First-principles data

cubic Y2O3 (Ia-3), N on O's site next to interstitial H, charge +1, spin 1/2, about C1 symmetry by HSE06 (remark: this charge is never the stable one) -> summed spin population Σρ(H) 0.05 electrons, summed spin population Σρ(N) 0.73 electrons, summed spin population Σρ(O) 0.20 electrons, summed spin population Σρ(Y) 0.02 electrons
ferroelectric orthorhombic hafnia, interstitial H neighboring Ti substituting for Hf, charge 0, spin 1/2, about C1 symmetry by r2SCAN on HSE06 geometries (remark: the electron may be partly the host's own) -> summed spin population Σρ(H) 0.01 electrons, summed spin population Σρ(Hf) 0.02 electrons, summed spin population Σρ(O) 0.07 electrons, summed spin population Σρ(Ti) 0.89 electrons
ZB indium phosphide, interstitial H, charge 0, spin 1/2, about C3v symmetry by DD-PBE0 on HSE06 geometries (remark: this charge is never the stable one) -> summed spin population Σρ(H) 0.11 electrons, summed spin population Σρ(In) 0.48 electrons, summed spin population Σρ(P) 0.40 electrons
ordered Hf0.5Zr0.5O2 (Pc), interstitial H neighboring Mg substituting for Hf, polar orthorhombic phase, Hf and Zr in alternate (001) planes, charge 0, spin 1/2, about C1 symmetry by r2SCAN on HSE06 geometries (remark: this charge is never the stable one) -> summed spin population Σρ(H) 0.00 electrons, summed spin population Σρ(Hf) -0.01 electrons, summed spin population Σρ(Mg) -0.01 electrons, summed spin population Σρ(O) 1.03 electrons, summed spin population Σρ(Zr) -0.02 electrons